First-principles data

| compound | system | method | remark | result |
|---|---|---|---|---|
| amorphous SiO2 with 4.1 OH/nm² | Co(CO)3(NO) adsorbed on a full inhibitor layer of (dimethylamino)trimethylsilane (bound by SiMe3(NMe2) + H* → SiC3H9* + C2H7N; 2.8 per nm²), less one molecule per cell,, 1.45 nm² cell | transition-state theory on rev-vdW-DF2//r2SCAN+rVV10 | not checked against measurements; one patch of a glass that a learned potential made; the slab has a lower form; with estimated vibrations | log10(k_des/s⁻¹) for molecular desorption at 150 °C 12.7 |
| hydroxylated monoclinic ZrO2(-111) with 4.5 bridging OH nm⁻² | tetrakis(dimethylamido)zirconium adsorbed on a full inhibitor layer of acetylacetone (enol) (bound by Hacac + OH* → C5H7O2* + H2O; 3.0 per nm²), 1.33 nm² cell | transition-state theory on ωB97M-V//r2SCAN+rVV10 | not checked against measurements; with estimated vibrations | log10(k_des/s⁻¹) for molecular desorption at 150 °C 11.3; log10(k_des/s⁻¹) for molecular desorption at 250 °C 12.8 |
| clean TiN(100) | Mo(CO)6 adsorbed on a full inhibitor layer of ethanol (bound by EtOH → C2H5O* + ½ H2; 6.7 per nm²), 1.78 nm² cell | transition-state theory on optB88-vdW//r2SCAN+rVV10 | not checked against measurements; its electronic state is in doubt; with estimated vibrations | log10(k_des/s⁻¹) for molecular desorption at 150 °C 12.5 |
| Cu(111) (clean surface) | tricarbonyl(trimethylenemethane)ruthenium adsorbed on a full inhibitor layer of trichloro(propyl)silane (bound by Si(nPr)Cl3 → SiC3H7Cl2* + Cl*; 2.0 per nm²), less one molecule per cell,, 1.48 nm² cell | transition-state theory on rev-vdW-DF2//r2SCAN+rVV10 | not checked against measurements; with estimated vibrations | log10(k_des/s⁻¹) for molecular desorption at 150 °C 11.2; log10(k_des/s⁻¹) for molecular desorption at 250 °C 12.5 |
| amorphous HfO2 with 6.7 OH/nm² | trichloro(cyclopentadienyl)hafnium adsorbed on a full inhibitor layer of aniline (bound by aniline + OH* → C6H6N* + H2O; 4.2 per nm²), 1.19 nm² cell | transition-state theory on rev-vdW-DF2//r2SCAN+rVV10 | not checked against measurements; one patch of a glass that a learned potential made; with estimated vibrations | log10(k_des/s⁻¹) for molecular desorption at 150 °C 12.7 |
| Ru(0001) (clean surface) | (tert-butylimido)tris(dimethylamido)tantalum adsorbed on a full inhibitor layer of butanethiol (bound by BuSH → C4H9S* + ½ H2; 5.7 per nm²), 1.57 nm² cell | transition-state theory on optB88-vdW//r2SCAN+rVV10 | not checked against measurements; with estimated vibrations | log10(k_des/s⁻¹) for molecular desorption at 150 °C 9.4; log10(k_des/s⁻¹) for molecular desorption at 250 °C 11.4; log10(k_des/s⁻¹) for molecular desorption at 350 °C 12.8 |
| bare W(110) | (cyclopentadienyl)trimethoxohafnium adsorbed on a full inhibitor layer of butanethiol (bound by BuSH → C4H9S* + ½ H2; 6.1 per nm²), less one molecule per cell,, 1.48 nm² cell | transition-state theory on rev-vdW-DF2//r2SCAN+rVV10 | not checked against measurements; the reference layer relaxed to a lower form; with estimated vibrations | log10(k_des/s⁻¹) for molecular desorption at 150 °C 12.1 |
| amorphous Si3N4 with surface densities of 4.3 NH2 and 4.3 NH per nm² | bis(ethylcyclopentadienyl)ruthenium adsorbed on a full inhibitor layer of pinacolborane (bound by HBpin + H* → BC6H12O2* + H2; 1.7 per nm²), 1.16 nm² cell | transition-state theory on rev-vdW-DF2//r2SCAN+rVV10 | not checked against measurements; one patch of a glass that a learned potential made; the slab has a lower form; with estimated vibrations | log10(k_des/s⁻¹) for molecular desorption at 150 °C 11.9 |
| Rh(111) (clean surface) | bis(ethylcyclopentadienyl)ruthenium adsorbed on a full inhibitor layer of butanethiol (bound by BuSH → C4H9S* + ½ H2; 7.0 per nm²), 0.99 nm² cell | transition-state theory on r2SCAN+rVV10 | not checked against measurements; r2SCAN+rVV10's magnetism here may be an artefact; with estimated vibrations | log10(k_des/s⁻¹) for molecular desorption at 150 °C 12.3 |
| amorphous WO3 with 4.1 OH per nm² (a model of tungsten's native oxide), carrying the product of O-H* + MoCp2H2 → O-MoH2(C5H5)* + CpH | H2 adsorbed, 1.46 nm² cell | transition-state theory on optB88-vdW//r2SCAN+rVV10 | not checked against measurements; one patch of a glass that a learned potential made | log10(k_des/s⁻¹) for molecular desorption at 450 °C 13.2 |
| disordered RuO2 layer on Ru(0001), with 3.8 OH per nm² (a model of ruthenium's native oxide) | inhibitor layer of pyridine (bound by pyridine → pyridine*), 1.57 nm² cell, 0.6 molecules per nm² | transition-state theory on r2SCAN+rVV10 | this method missed its lab check on layers' densities and losses; one patch of a glass that a learned potential made | log10(k_des/s⁻¹) for molecular desorption at 150 °C -1.2; log10(k_des/s⁻¹) for molecular desorption at 250 °C 2.4; log10(k_des/s⁻¹) for molecular desorption at 350 °C 4.8; log10(k_des/s⁻¹) for molecular desorption at 450 °C 6.5 |
| amorphous Ta2O5 with 4.7 OH per nm², carrying the product of O-H* + MoOF4 → O-MoOF3* + HF | H2 adsorbed, 1.27 nm² cell | transition-state theory on HSE06-D3(BJ)//r2SCAN+rVV10 | not checked against measurements; one patch of a glass that a learned potential made; the precursor's own reaction is doubtful; the slab has a lower form | log10(k_des/s⁻¹) for molecular desorption at 150 °C 12.2; log10(k_des/s⁻¹) for molecular desorption at 250 °C 12.2; log10(k_des/s⁻¹) for molecular desorption at 350 °C 12.2; log10(k_des/s⁻¹) for molecular desorption at 450 °C 12.2 |
| a-Al2O3 at 7.2 OH nm⁻² with surface-bound O-Mo(PhEt)(PhEt·H)* from the bis(ethylbenzene)molybdenum + O-H* step that moves H onto a PhEt ring | H2 adsorbed, 2.22 nm² cell | transition-state theory on rev-vdW-DF2//r2SCAN+rVV10 | not checked against measurements; one patch of a glass that a learned potential made; the slab has a lower form | log10(k_des/s⁻¹) for molecular desorption at 150 °C 12.8; log10(k_des/s⁻¹) for molecular desorption at 250 °C 12.7; log10(k_des/s⁻¹) for molecular desorption at 350 °C 12.7; log10(k_des/s⁻¹) for molecular desorption at 450 °C 12.6 |
| Si0.5Ge0.5(100), with OH on each dimer's Si and H on its Ge, on alternate sides of the row | MoO2Cl2 adsorbed on a full inhibitor layer of (dimethylamino)trimethylsilane (bound by SiMe3(NMe2) + H* → SiC3H9* + C2H7N; 3.3 per nm²), 1.22 nm² cell | transition-state theory on optB88-vdW//r2SCAN+rVV10 | not checked against measurements; one random arrangement of the alloy; with estimated vibrations | log10(k_des/s⁻¹) for molecular desorption at 250 °C 12.6 |
| Si(100)-(2×1), with one NH2 and one H on each dimer, and every NH2 on the same side of the row | Mo(CO)6 adsorbed, 1.18 nm² cell | transition-state theory on HSE06-D3(BJ)//r2SCAN+rVV10 | not checked against measurements | log10(k_des/s⁻¹) for molecular desorption at 150 °C 11.1; log10(k_des/s⁻¹) for molecular desorption at 250 °C 12.3; log10(k_des/s⁻¹) for molecular desorption at 350 °C 13.0 |
| a-TiO2 (4.1 OH/nm²) after the reaction O-H* + Mo(NMe2)4 → O-Mo(NMe2)3* + HNMe2 | H2 adsorbed, 1.46 nm² cell | transition-state theory on optB88-vdW//r2SCAN+rVV10 | not checked against measurements; one patch of a glass that a learned potential made; the precursor's own reaction is doubtful | log10(k_des/s⁻¹) for molecular desorption at 150 °C 12.6; log10(k_des/s⁻¹) for molecular desorption at 250 °C 12.6; log10(k_des/s⁻¹) for molecular desorption at 350 °C 12.5; log10(k_des/s⁻¹) for molecular desorption at 450 °C 12.5 |
| bare Pnma-NiSi(010) (b < a, c) | tetrakis(dimethylamido)hafnium adsorbed on a full inhibitor layer of butanethiol (bound by BuSH → C4H9S* + H*; 4.4 per nm²), less one molecule per cell,, 1.13 nm² cell | transition-state theory on r2SCAN+rVV10 | not checked against measurements; crowded by its periodic images; the reference layer relaxed to a lower form; the slab has a lower form; with estimated vibrations | log10(k_des/s⁻¹) for molecular desorption at 150 °C 12.7 |
| Ge(100)-(2×1), with one H on each dimer atom | B2H6 adsorbed, 1.28 nm² cell | transition-state theory on HSE06-D3(BJ)//r2SCAN+rVV10 | not checked against measurements | log10(k_des/s⁻¹) for molecular desorption at 150 °C 12.3; log10(k_des/s⁻¹) for molecular desorption at 250 °C 12.7; log10(k_des/s⁻¹) for molecular desorption at 350 °C 13.0; log10(k_des/s⁻¹) for molecular desorption at 450 °C 13.1 |
| wurtzite CoO(0001) with 5.7 bridging OH per nm² (a model of native cobalt oxide) | tetrakis(dimethylamido)hafnium adsorbed on a full inhibitor layer of ethanol (bound by EtOH + OH* → C2H5O* + H2O; 5.7 per nm²), 1.40 nm² cell | transition-state theory on HSE06-D3(BJ)//r2SCAN+rVV10 | not checked against measurements; with estimated vibrations | log10(k_des/s⁻¹) for molecular desorption at 150 °C 12.3 |